| formula | space group | system | theory | remark | result |
|---|---|---|---|---|---|
| LaCdPS | R3̄m | under +5.4% shear between [0001] and [11̄00] | SOGGA | - | average electron effective mass 0.22 m₀ |
| CdLa₂MnO₆ | R3̄ | lattice fixed to that of MgLa₂MnO₆ | r2SCAN+rVV10 | - | calculated electronic band gap 2.91 eV |
| SbSc₃Se₆ | P2₁/m | - | evGW@r2SCAN | - | calculated direct band gap 2.044 eV |
| CoPd₂ | Cmcm | up-down-up-down spin configuration | WC | - | total magnetic moment per atom 0.00 Bohr magnetons per atom |
| KIrTe₂ | R3̄m | - | DFT-LDA | - | E_form -0.54 eV/atom |
| Ag₃AlF₈ | C222 | -2% strain applied along the [100] axis | r2SCAN-L | - | density of states within about 0.4 eV of the Fermi energy 0.522 states/eV per atom |
| Hf4Pt3Pd | Pm | - | HSE06 hybrid DFT | - | calculated electronic band gap 0.00 eV |
| Y2OIBr | C2/m | - | vdW-DF2 | doubtful: the gap is so narrow that the bands may be crossed or inverted | calculated electronic band gap 0.13 eV |
| Al5N3P2 | I4/mmm | - | SOGGA | - | E_form -0.45 eV/atom |
| CoAl₂ | I4/mmm | lattice fixed to that of RuAl₂ | HSE06 hybrid DFT | - | total magnetic moment per atom 0.33 Bohr magnetons per atom |
| Tl₂RbAsF₆ | Fm3̄m | - | evGW@r2SCAN | - | calculated direct band gap 5.483 eV; optical transition energy (median) 10.97 eV |
| BeCuGaSe₃ | Cc | -1% (001) biaxial strain | MACE-MPA-0 (machine-learned potential) | - | atomic volume 20.6 Å3/atom |